Computed values

Formula; Space group; Case; Theory; Remark; Result
loss of OAc from Al(OAc)₂ to give Al(OAc) in the gas phase; -; -; r²SCAN-D4//ωB97X-D3(BJ); not checked against measurements; bond strength (BDE, 0 K) 3.88 eV
TaSi2; P6222; Mn on Ta's site, rich limits set by the pure elements or spontaneous vacancies, ignoring other compounds; RPBE on r²SCAN geometries; not checked against measurements; "solution energy of Mn under Ta-rich conditions, relative to bulk Mn 1.25 eV; solution energy of Mn under Si-rich conditions, relative to bulk Mn -0.08 eV"
gaseous ZnMe(SH); -; name: methyl(sulfanyl)zinc; ωB97M-V//ωB97X-D3(BJ); -; cation relaxation energy (E_relaxed − E_neutral geometry) -0.15 eV
amorphous SiO₂ film surface with an areal OH density of 4.1/nm²; -; "reaction C2H3O2* + NH3 → AcOH + NH2* at a full inhibitor layer of acetic acid (bound by AcOH + OH* → C2H3O2* + H2O; 3.4 per nm²), 1.45 nm² supercell, gas pressure 10 Pa"; transition-state theory on optB88-vdW//r²SCAN+rVV10; "r2SCAN+rVV10 missed its lab check on layers' densities and losses; a higher saddle may lie on the way; one patch of a glass that a learned potential made; the loss may only thin the layer; the slab has a lower form"; "log10(r_net / s⁻¹) per site at 150 °C, competing reactions neglected -3.6; log10(r_net / s⁻¹) per site at 250 °C, competing reactions neglected -2.9; log10(r_net / s⁻¹) per site at 350 °C, competing reactions neglected -2.4; log10(r_net / s⁻¹) per site at 450 °C, competing reactions neglected -2.1"
RuO(chd) adsorbed on Ru(10-11); -; chd: 1,3-cyclohexadiene; rev-vdW-DF2; -; "q_ads (Bader) -0.78 e; adsorbate-induced work function change, one adsorbate per 0.93 nm² -1.14 eV; largest harmonic frequency of the adsorbed species 3048 cm-1"
bare monoclinic HfO2(-111); -; one impact of a neutral 5 eV F atom, incident along the normal, aimed at a point 0.1 Å from the highest Hf atom, on a line that passes 1.69 Å from O at the top and 0.10 Å from Hf 0.9 Å below the top, slab at 0 K, depths below the host's highest atom, negative above it; r²SCAN molecular dynamics; "the total energy wasn't well conserved; one trajectory, not a mean"; "slab KE at t = 1.2 fs 0.00 eV; slab KE at t = 9.9 fs 0.00 eV; slab KE at t = 18.3 fs 0.02 eV; slab KE at t = 26.2 fs 0.10 eV; slab KE at t = 34.9 fs 0.69 eV; slab KE at t = 38.9 fs 1.91 eV"
reaction Rh(acac)3* → Rh(acac)2* + acac* on Rh(111) precovered with 3.8 NH per nm²; -; 1.57 nm² cell, acac: acetylacetonate; rev-vdW-DF2; "this method missed its lab check on clean surfaces' barriers; only an estimate, as no saddle converged; the clean surface's value is doubtful"; transition-state destabilization relative to the clean surface, both energies referenced to the gas (positive = less stable) 1.44 eV
an extra Rh atom in amorphous W4N; -; relaxed from the largest voids, mean over sites; RPBE on r²SCAN geometries; "not checked against measurements; a learned potential made the glass"; solution energy referenced to bulk Rh 0.39 eV
[Zr(H₃SiO₄)(OH)₃(H₂O)₂] (solvent: water); -; "distorted octahedral, singlet, ligand bound by 1 O, protonated at O ×3; ligand, in any protonation state: silicate"; ωB97M-V/SMD//B3LYP-D4 with no outer waters; -; "HOMO energy -10.756 eV; LUMO level (possibly a diffuse orbital) 0.468 eV; implicit solvation energy -226.2 kJ mol⁻¹; molecular dipole moment 15.60 D"
gaseous ReO2Cl; -; name: chlorodioxorhenium; ωB97M-V//ωB97X-D3(BJ); -; ground-state multiplicity 1
an isolated pair of neutral V and Sr atoms; -; lowest electronic state found, relative to the separate atoms; scalar-relativistic ωB97M-V; not checked against measurements; "two-body interaction energy at 2 Å separation 2.239 eV; two-body interaction energy at 2.2 Å separation 1.116 eV; two-body interaction energy at 2.4 Å separation 0.601 eV; two-body interaction energy at 2.6 Å separation 0.412 eV"
reaction Ir(CH3C(O)CHC(CH2)O)* → Ir* + CH3C(O)CHC(CH2)O* on Si-terminated IrSi(011) (axes b < a < c); -; -; harmonic transition-state theory on RPBE//rev-vdW-DF2; "the surface itself rearranges; the barrier may be too low, as DFT didn't follow the whole path; DFT didn't follow the whole path"; "base-10 logarithm of the forward reaction rate constant in s⁻¹ at 200 °C 3.9; base-10 logarithm of the forward reaction rate constant in s⁻¹ at 300 °C 5.5; base-10 logarithm of the forward reaction rate constant in s⁻¹ at 400 °C 6.6; log10 of the reverse rate constant in s⁻¹ at 300 °C, per site at unit coverages 8.4"
reaction GeBr₄(g) + e⁻ → GeBr₃(g) + Br⁻(g); -; -; CCSD(T)//ωB97X-D3(BJ); not checked against measurements; thermochemical reaction threshold ΔE(0 K) -0.17 eV
cyclic fragment cyclo[CH₂CH₂CH₂CH₂CH₂CH₂CH₂CH₂] adsorbed on the θ-CuAl₂(001) surface with Al termination; -; -; RPBE//rev-vdW-DF2; the same calculation in rev-vdW-DF2 missed its lab check; "adsorbate binding energy (negative = attractive) 0.23 eV; ΔE_form (ref. CH₄(g) and H₂(g)) 7.03 eV"
gaseous WCl5(NH2Me); -; -; PBE0-D3(BJ); -; "d_min(W-Cl), central atom to ligand 2.260 Å; longest center-to-ligand W-Cl distance 2.319 Å; W-N bond length (central atom to ligand) 2.267 Å; IAO atomic charge at the W center 1.28 e; Bader partial charge on the W centre 2.38 e"
gaseous bis(cyclopentadienyl)ruthenium (RuCp2); -; Ru atom (bonded to 10 C), isolated gas-phase molecule; r²SCAN ΔSCF on r²SCAN+rVV10 geometries; "its lab check passed, but lacked some of these elements; its calibration, in a metal, may not carry over; less sure for a transition metal in a compound"; vacuum-referenced Ru 3d5/2 core-level binding energy calibrated against one experimental peak 285.77 eV
amorphous Ga₂O₃ (a-Ga₂O₃); -; "15 O atoms (those within 4 Å of the defect) at an O vacancy (charge 0; the missing O was bonded to 3 Ga; nearest metals Ga at 1.7 Å, Ga at 1.9 Å, Ga at 3.1 Å, Ga at 3.2 Å and Ga at 3.7 Å)"; r²SCAN; "not checked against measurements; a learned potential made the glass; includes a lasting rearrangement of the glass"; average initial-state O 1s core-level binding energy shift relative to the same atoms in the defect-free structure -0.08 eV
breakdown of CH₃C(O)₂CHC(CH₃)O already adsorbed on iridium (111) into CH₃C(CH)O* and CH₃C(O)O*; -; -; r²SCAN+rVV10//rev-vdW-DF2; not checked against measurements; reaction energy with each species adsorbed separately -1.32 eV
OsO₂ + Cl channel of gas-phase OsO₂Cl dissociation; -; -; PBE0-D3(BJ)//ωB97X-D3(BJ); not checked against measurements; bond strength (BDE, 0 K) 4.13 eV
ScAl₃; -; (332) face, L12 structure, unreconstructed, vicinal to (111), second lowest-energy edge termination in PBEsol at midway chemical potentials, whose least coordinated atom is Sc with 7 neighbours, with 0.33 more Sc atoms per period than the crystal and its terraces would have; r²SCAN+rVV10 on rescaled PBEsol geometries; not checked against measurements; γ_surf (chemical potentials midway between the pure elements' limits) 1.63 J m-2
aqueous half-reaction [MoO2F4]²⁻ + H⁺ + e⁻ ⇌ [MoOF4(OH)]²⁻; -; -; r²SCAN-D4/SMD//B3LYP-D4 with no outer waters; "the same calculation in ωB97M-V/SMD missed its lab check; the method's mean absolute error on like measurements is 0.26 V"; standard redox potential (vs. SHE) -0.18 V
bare (100) face of TiN; -; "reaction MoF6 → MoF5* + F* at a full inhibitor layer of acetylacetone (enol) (bound by Hacac → C5H7O2* + ½ H2; 3.4 per nm²), supercell area of 1.78 nm²"; r²SCAN+rVV10; "not checked against measurements; the top may be a constrained point on the way into the layer"; "transition-state energy relative to the separated reactants -0.79 eV; transition-state destabilization by the inhibitor (positive if raised), inhibited minus uninhibited surface at their respective best sites 3.77 eV"
amorphous Al₂O₃ on the (2̄01) surface of β-Ga₂O₃; -; "O atom (bonded to 3 Ga at 1.83 to 1.95 Å; 2.9 Å from the defect's centre; 3.5 Å into the β-Ga2O3 from the interface) at an O vacancy with added H (charge +1; 1.0 Å into the β-Ga2O3 from the interface) in a stack"; r²SCAN ΔSCF on HSE06 geometries; "atoms' shifts narrowly missed their lab check; one small model of the interface; the glass has partly ordered"; O 1s core-level shift relative to the same atom in the defect-free structure 0.37 eV
ScGe; Cmcm; -; r²SCAN; not checked against measurements; fraction of the Fermi surface area on open sheets 100 %